hcp Os bicrystal boundary of symmetric tilt type, GB plane (10-16), tilt axis [1-210] by PBEsol + SOC + Landauer transport (remark: the same calculation in r2SCAN missed its lab check) -> specific resistance 1.02 fΩ m², mean electron reflection probability 59.1 %, Landauer conductance per area 0.5789 ×10¹⁵ S/m²
asymmetric 21.8° grain boundary (1 -5 3)/(1 -17 5) (Σ21) in L12 Al3Sc by PBEsol + Landauer transport (remark: the same calculation in r2SCAN missed its lab check on pure metals' clean boundaries) -> specific resistance 1.62 fΩ m², mean electron reflection probability (incident from the (1 -5 3) grain) 48.0 %, mean electron reflection probability (incident from the (1 -17 5) grain) 48.6 %, Landauer conductance per area 0.2972 ×10¹⁵ S/m²
the Σ3 (110)/(114)[1-10] asymmetric tilt grain boundary in CsCl-type IrAl by r2SCAN + Landauer transport (remark: this method missed its lab check on pure metals' clean boundaries; may not be converged) -> specific resistance 10.3 fΩ m², mean electron reflection probability (incident from the (110) grain) 76.0 %, mean electron reflection probability (incident from the (114) grain) 76.5 %, Landauer conductance per area 0.07389 ×10¹⁵ S/m²
the (21-33) twin boundary in hcp Re by r2SCAN + Landauer transport (remark: this method missed its lab check) -> specific resistance 1.02 fΩ m², mean electron reflection probability 55.5 %, Landauer conductance per area 0.5440 ×10¹⁵ S/m²